Ag2In2Se3S (C2), F on Se's site, site 2a at 0 0.76 0
functional: HSE06 hybrid DFT
transition level above valence band (+1/0): 1.15 eV
transition level below conduction band (+1/0): 0.01 eV

ordered MgTe0.8Se0.2 (P3m1, #156), point defect V_Se, on the 1b lattice site, (x, y, z) = (1/3, 2/3, 0.02)
functional: DD-RSH-CAM
transition level above valence band (+2/0): 2.26 eV
transition level below conduction band (+2/0): 1.13 eV

sinoite (Si2N2O), N_O-N_O associate
functional: r2SCAN meta-GGA
transition level above valence band (+2/+1): -0.40 eV
transition level above valence band (+1/0): 1.13 eV
transition level above valence band (0/-2): 1.89 eV

monoclinic RbTaO3 (C2/m), interstitial H
functional: DD-RSH-CAM
transition level above valence band (+1/-1): 5.45 eV
transition level below conduction band (+1/-1): 1.55 eV

monoclinic GaTe (C2/m), Ga vacancy, site 4i at 0.26 0 0.7
functional: HSE06 hybrid DFT
remark: further charges may be stable
transition level above valence band (-1/-2): 1.37 eV
transition level below conduction band (-1/-2): 0.31 eV
transition level above valence band (-2/-3): 1.37 eV
transition level below conduction band (-2/-3): 0.31 eV

cubic Na2S, point defect Ca_Na
functional: HSE06 hybrid DFT
transition level above valence band (+1/0): 3.42 eV
transition level below conduction band (+1/0): 0.11 eV

thortveitite-type In2Si2O7, point defect H_i
functional: DD-RSH-CAM
transition level above valence band (+1/-1): 6.10 eV
transition level below conduction band (+1/-1): 0.42 eV

m-ZrO2, La_Zr-Sc_Zr associate
functional: r2SCAN meta-GGA
remark: the host may rearrange around La_Zr–Sc_Zr(0)
transition level above valence band (0/-2): 0.67 eV

C10H10N2S6Zn (C2/c), Zn vacancy
functional: HSE06 hybrid DFT
remark: further charges may be stable
transition level above valence band (0/-2): 3.10 eV
transition level below conduction band (0/-2): 0.20 eV

AgIn3P2Se2 (P-4m2, #115), point defect F_Se
functional: HSE06 hybrid DFT
transition level above valence band (+1/0): 0.93 eV
transition level below conduction band (+1/0): 0.01 eV

BaSrZn2O2Se2 (P3m1, #156), point defect N_O, crystallographic site 1c: x/a = 2/3, y/b = 1/3, z/c = 0.93
functional: r2SCAN with HSE06 band edges
transition level above valence band (+1/0): 0.56 eV
transition level below conduction band (+1/0): 2.58 eV
transition level above valence band (0/-1): 1.83 eV
transition level below conduction band (0/-1): 1.30 eV

Si2Se3S (Cm), F on Se's site, site 2a at 0.12 0 0.35
functional: HSE06 hybrid DFT
transition level above valence band (+1/0): 1.12 eV
transition level below conduction band (+1/0): 1.78 eV
transition level above valence band (0/-1): 2.03 eV
transition level below conduction band (0/-1): 0.86 eV

Ca3(BO3)2 (R-3c), F on O's site
functional: r2SCAN with HSE06 band edges
remark: further charges may be stable
transition level above valence band (+1/-1): 4.48 eV
transition level below conduction band (+1/-1): 2.27 eV

RbGe3As3 (Pnma), C on As's site, site 4c at 0.04 0.25 0.87
functional: r2SCAN+rVV10 with HSE06 band edges
transition level above valence band (0/-1): 0.06 eV
transition level below conduction band (0/-1): 1.16 eV

δ-GeS2, point defect S_Ge
functional: DD-RSH-CAM
transition level above valence band (-1/-2): 2.87 eV
transition level below conduction band (-1/-2): 1.24 eV

Ba5Si2N6 (P212121, #19), point defect C_N, Wyck. 4a, frac. coords. 0.06 0.82 0.39
functional: r2SCAN with HSE06 band edges
transition level above valence band (+3/+2): 0.35 eV
transition level below conduction band (+3/+2): 2.13 eV
transition level above valence band (0/-1): 1.54 eV
transition level below conduction band (0/-1): 0.93 eV

Ag2CdSiSe2S2 (C2, #5), point defect V_S
functional: DD-RSH-CAM
transition level above valence band (+2/0): 0.74 eV
transition level below conduction band (+2/0): 1.42 eV
transition level above valence band (0/-1): 1.88 eV
transition level below conduction band (0/-1): 0.27 eV

In2(CN2)3 (R-3c, #167), point defect Zn_In
functional: r2SCAN with HSE06 band edges
remark: further charges may be stable
transition level above valence band (0/-1): 0.91 eV
transition level below conduction band (0/-1): 2.46 eV

SrHg2O2Cl2 (P21/c, #14), point defect V_Cl, site multiplicity 4, Wyckoff letter e, coordinates 0.46 0.6 0.11
functional: DD-RSH-CAM
remark: further charges may be stable
transition level above valence band (+1/-1): 3.83 eV
transition level below conduction band (+1/-1): 0.45 eV

ZnSeO3 (Pnma, #62), point defect V_O, on the 8d position, fractional coordinates 0.19, 0.08, 0.37
functional: r2SCAN with HSE06 band edges
remark: further charges may be stable
transition level above valence band (+2/+1): 1.60 eV
transition level below conduction band (+2/+1): 3.58 eV
transition level above valence band (+1/0): 2.02 eV
transition level below conduction band (+1/0): 3.15 eV
transition level above valence band (0/-2): 3.31 eV
transition level below conduction band (0/-2): 1.86 eV

ordered Cd0.125Zn0.875Se (F-43m, #216), point defect V_Cd
functional: HSE06 hybrid DFT
transition level above valence band (+2/0): 0.44 eV
transition level below conduction band (+2/0): 1.78 eV
transition level above valence band (0/-1): 0.71 eV
transition level below conduction band (0/-1): 1.50 eV
transition level above valence band (-1/-2): 0.78 eV
transition level below conduction band (-1/-2): 1.44 eV

scheelite SrWO4, point defect Sr_W
functional: DD-RSH-CAM
transition level above valence band (0/-1): 3.29 eV
transition level below conduction band (0/-1): 4.63 eV
transition level above valence band (-3/-4): 4.49 eV
transition level below conduction band (-3/-4): 3.43 eV

ScInS3 (Cmc21, #36), point defect V_In
functional: r2SCAN+rVV10 with HSE06 band edges
transition level above valence band (-1/-3): 1.45 eV
transition level below conduction band (-1/-3): 1.23 eV

Ga4TiO8 (C2/m), Ti on Ga's site, site 4i at 0.24 0 0.64
functional: HSE06 hybrid DFT
remark: further charges may be stable
transition level above valence band (+1/0): 3.68 eV
transition level below conduction band (+1/0): 0.58 eV

CaP2O6 (Cc), C on O's site, site 4a at 0.11 0.1 0.54
functional: r2SCAN with HSE06 band edges
transition level above valence band (+2/+1): 1.49 eV
transition level below conduction band (+2/+1): 6.20 eV
transition level above valence band (+1/0): 3.64 eV
transition level below conduction band (+1/0): 4.05 eV
transition level above valence band (0/-1): 3.97 eV
transition level below conduction band (0/-1): 3.72 eV

α-Al2O3 (R-3c), Ga on Al's site next to interstitial Cu
functional: HSE06 hybrid DFT
transition level above valence band (+3/+2): 0.84 eV
transition level below conduction band (+3/+2): 7.27 eV
transition level above valence band (+2/+1): 2.78 eV
transition level below conduction band (+2/+1): 5.33 eV

GaN, Ca_Ga-P_N associate
functional: HSE06 hybrid DFT
remark: Ca_Ga–P_N can rearrange into a lower defect
transition level above valence band (+1/0): 1.03 eV
transition level below conduction band (+1/0): 2.17 eV
transition level above valence band (0/-1): 1.10 eV
transition level below conduction band (0/-1): 2.10 eV

orthorhombic CdP2, point defect Si_P, Wyck. 4a, frac. coords. 0.12 0.44 0.35
functional: r2SCAN with HSE06 band edges
transition level above valence band (+1/0): 0.07 eV
transition level below conduction band (+1/0): 2.05 eV
transition level above valence band (0/-1): 0.67 eV
transition level below conduction band (0/-1): 1.44 eV

fergusonite LuTaO4 (C2/c, #15), point defect N_O, crystallographic site 8f, atomic coordinates (0.25, 0.47, 0.22)
functional: HSE06 hybrid DFT
transition level above valence band (+3/+2): 1.05 eV
transition level below conduction band (+3/+2): 4.67 eV

ordered W0.875Mo0.125Se2 (P-6m2, #187), point defect H_i
functional: HSE06 hybrid DFT
transition level above valence band (+1/0): 1.17 eV
transition level below conduction band (+1/0): 0.31 eV

β-Li3PO4 (Pmn21, #31), point defect Cl_O, Wyck. 4b, frac. coords. 0.21 0.69 0.4
functional: r2SCAN with HSE06 band edges
transition level above valence band (+1/0): 5.27 eV
transition level below conduction band (+1/0): 2.74 eV
transition level above valence band (0/-1): 5.36 eV
transition level below conduction band (0/-1): 2.65 eV

Mg2VN3 (Cmc21, #36), point defect Vac_N, Wyck. 8b, frac. coords. 0.15 0.18 0.58
functional: HSE06 hybrid DFT
remark: further charges may be stable
transition level above valence band (+2/+1): 0.98 eV
transition level below conduction band (+2/+1): 2.08 eV
transition level above valence band (+1/0): 2.18 eV
transition level below conduction band (+1/0): 0.88 eV